RPBE//rev-vdW-DF2 gives the reaction Ru(EtCp)(dmpd)* → Ru(dmpd)* + (EtCp)* on Ru(0001) precovered with 7.5 O per nm² (1.59 nm² cell, dmpd: 2,4-dimethylpentadienyl) (remark: DFT didn't follow the whole path; the reactant is unbound in this method, so this means little) an activation barrier from the adsorbed reactant of 1.59 eV.

optB88-vdW//rev-vdW-DF2 predicts that the reaction CH3CHCHC* → CH3CCHC* + H* on Ni/Si-terminated NiSi(010) (axes b < a < c) (remark: the same calculation in rev-vdW-DF2 missed its lab check) has an activation barrier from the adsorbed reactant of 1.35 eV.

optB88-vdW//rev-vdW-DF2 predicts that the reaction Al(Me-amd)Cl* → Al(Me-amd)* + Cl* on Al-terminated RuAl(100) (Me-amd: N,N'-dimethylacetamidinate) (remark: the same calculation in rev-vdW-DF2 missed its lab check) has an activation barrier from the adsorbed reactant of 0.59 eV.

r2SCAN+rVV10//rev-vdW-DF2 gives the conversion of adsorbed cyclo[CCHCHCHCH] into adsorbed CHCHCHCCH on the Si-terminated (011) face of IrSi (axis order b < a < c) (remark: the same calculation in rev-vdW-DF2 missed its lab check; the barrier may be too low, as DFT didn't follow the whole path) an activation barrier from the adsorbed reactant of 1.10 eV.

rev-vdW-DF2 predicts that H atom transfer from adsorbed SiH3Cl to the Si-terminated (112) surface of tetragonal MoSi2, leaving SiH2Cl* (remark: this method missed its lab check) has an activation barrier from the adsorbed reactant of 0.33 eV and an energy of the transition state relative to the gas-phase reactant of -0.01 eV.

optB88-vdW//rev-vdW-DF2 predicts that the loss of one H atom from adsorbed CH3C(CH3)OH to the Ir(111) surface, leaving CH3C(CH2)OH* and H* (remark: the same calculation in rev-vdW-DF2 missed its lab check) has an activation barrier from the adsorbed reactant of 0.57 eV.

rev-vdW-DF2 predicts that the surface reaction WO(OH)Cl2_ads → WOCl2_ads + OH_ads on tetragonal WSi2(112), Si termination (remark: this method missed its lab check; the surface itself rearranges) has an activation barrier from the adsorbed reactant of 0.10 eV.

RPBE//rev-vdW-DF2 gives the elementary step CNH2* → CNH* + H* on the Al-terminated (110) surface of γ-TiAl an activation barrier from the adsorbed reactant of 1.34 eV.